Task: estimate the transition-state theory on ωB97M-V//r2SCAN+rVV10 (no better than guessing on published processes) result for the initial uptake of dimethylbis(methylcyclopentadienyl)hafnium with no inhibitor on Si(100)-(2×1), with one H on each dimer atom versus amorphous SiO2 with 4.1 OH per nm² (precursor at 10 Pa) (remark: r2SCAN+rVV10 missed its lab check on sticking probabilities; first steps on ideal surfaces, not a film's selectivity; one patch of a glass that a learned potential made; the slab has a lower form; this approach missed its lab check on selectivity).
Answer: log10 of the ratio of the uptake rate on H-terminated Si to that on SiO2 at 150 °C -11.8, log10 of the ratio of the uptake rate on H-terminated Si to that on SiO2 at 250 °C -9.5 and log10 of the ratio of the uptake rate on H-terminated Si to that on SiO2 at 350 °C -7.9